Calculated properties

Ga3Al2As2Sb3 (R3m), (11-20) surface, 4.3 Å film by PBE → E_vac − E_CBM 3.8 eV
GaAl2AsSb2 (P3m1), (11-20) surface plane, 8.6 Å film by HSE06@PBE → E_vac − E_CBM 3.8 eV
SiSn (P63mc), (10-10) surface, 3.7 Å film, hydrogen-capped by PBEsol → E_vac − E_CBM 3.4 eV
4H-gallium(II) selenide, isolated sheet, 1 layer by PBE+D4 → E_vac − E_CBM 3.9 eV [measured: GaSe (phase not stated): electron affinity 3.35 eV]
tin zinc oxide Sn3ZnO4 (Pmm2), isolated sheet, 2 layers by LDA (remark: doubtful) → E_vac − E_CBM 2.9 eV
ordered Mg0.5Zn0.5Te (P3m1), (11-20) surface plane, 6.7 Å film by HSE06@PBE → E_vac − E_CBM 3.0 eV
Bi2Te2Se (R-3m), isolated sheet, 3 layers by r2SCAN+D3(BJ) → E_vac − E_CBM 4.6 eV
indium gallium aluminum arsenide InGaAlAs3 (Cm), (010) surface plane, 6.2 Å film by PBE+D3 → E_vac − E_CBM 4.6 eV
ordered Ga0.25Al0.75As (R3m), (11-20) surface plane, 6.0 Å film by PBE+D3 → E_vac − E_CBM 4.9 eV
ordered Cd0.5Zn0.5S, slab cut parallel to the (11-20) plane, about 8 Å thick (on the ordered crystal's own axes) by r2SCAN → E_vac − E_CBM 3.7 eV
ordered AlSe0.5S0.5 (P-3m1), isolated sheet, 3 layers by r2SCAN → E_vac − E_CBM 4.1 eV
lithium copper oxide LiCuO (I4/mmm), (110) surface plane, 18.1 Å film by RPBE → E_vac − E_CBM 2.2 eV